Task: estimate the r2SCAN result for F as an interstitial at the interface of NiSi2(110) on Si(110) (1.59×10¹⁴ per cm²) (remark: another sort of site lies lower; a lone dopant may differ; an idealized interface; this method failed its lab check).
Answer: E_rel of an interstitial in bulk Si vs. the main interface site 0.68 eV, interfacial interstitial energy relative to the main interface site 0.00 eV, energy difference ΔE for Si-site substitution in the first Si atomic layer, measured from the main interface site -0.39 eV, energy difference ΔE (Si site in the bulk-like region of NiSi₂ minus main interfacial site) 1.05 eV and energy of an interstitial in bulk NiSi₂ relative to the main interface site 1.93 eV

Q: What does r²SCAN+rVV10 give for the cubic TiCoSb(100)/pyrite-type PtAs₂(100) interface?
A: The ideal work of separation is 2.57 J/m², the minimum interfacial distance is 2.50 angstrom and the interface dipole is -1.29 eV.

Task: estimate the r²SCAN+rVV10 result for P42/mnm IrO2(110) on P213 PtAl(100).
Answer: ideal work of separation 2.24 J/m², minimum interfacial distance 1.82 angstrom and contact potential difference 1.47 eV

Task: estimate the r2SCAN result for the Si₀.₆La₀.₄O₁.₈/1L MoS₂ interface (remark: a learned potential made the glass; this method failed its lab check).
Answer: insulator density 4.076 g/cm3 and ε_∞ of the gate dielectric 2.962